First-principles data

According to transition-state theory on optB88-vdW//r²SCAN+rVV10, the reaction O-H* + Mo(NtBu)2(NMe2)2 → O-Mo(NtBu)2(NMe2)* + HNMe2 (Mo(NtBu)2(NMe2)2 = bis(tert-butylimido)bis(dimethylamido)molybdenum) at a full inhibitor layer of butylphosphonic acid (bound by BuPO3H2 + OH* → PC4H10O3* + H2O; 3.4 per nm²), less one molecule per cell, on amorphous SiO<sub>2</sub> with 4.1 OH per 100 Å² of surface (1.45 nm² cell, gas at 10 Pa) (remark: not checked against measurements; a lower path may exist; one patch of a glass that a learned potential made; the slab has a lower form; with estimated vibrations) has a log₁₀ of the net reaction rate per surface site (s⁻¹) at 150 °C, side reactions ignored of -8.6, a log₁₀ of the net reaction rate per surface site (s⁻¹) at 250 °C, side reactions ignored of -5.4 and a log₁₀ of the net reaction rate per surface site (s⁻¹) at 350 °C, side reactions ignored of -4.6.